Formula & Case & Functional & Remark & Result \\
\hline
the reaction HCOOH* → HCOO* + H* on Mo(110) precovered with 1.7 (CH3)3CN per nm² & 1.75 nm² cell & harmonic transition-state theory on rev-vdW-DF2 & this method missed its lab check on clean surfaces' barriers; any barrier to entering the layer is left out; further bonds break past the saddle & log10 of the reaction probability per collision from the gas (300 °C, if the layer doesn't block it) 0.0 \\
the reaction NH3* → NH2* + H* on Ir(111) precovered with 1.9 hfac per nm² & 1.61 nm² cell, hfac: hexafluoroacetylacetonate & harmonic transition-state theory on rev-vdW-DF2 & this method missed its lab check on clean surfaces' barriers; any barrier to entering the layer is left out & log10 of the reaction probability per collision from the gas (300 °C, if the layer doesn't block it) -3.1 \\
the reaction (CH3)2NNH2* → N(CH3)2* + NH2* on Ru(0001) precovered with 1.3 dmpd per nm² & 1.59 nm² cell, dmpd: 2,4-dimethylpentadienyl & harmonic transition-state theory on rev-vdW-DF2 & this method missed its lab check on clean surfaces' barriers; any barrier to entering the layer is left out; may be too fast, as any rise to the separated fragments isn't counted & log10 of the reaction probability per collision from the gas (300 °C, if the layer doesn't block it) 0.0 \\
dissociation of adsorbed RhH(CO)$_4$ into adsorbed Rh(CO)$_4$ and H on Rh(111) & - & harmonic transition-state theory on rev-vdW-DF2 & this method missed its lab check on barriers; it probably has a faster way to split & log10 of the reaction probability per collision from the gas (300 °C) 0.0 \\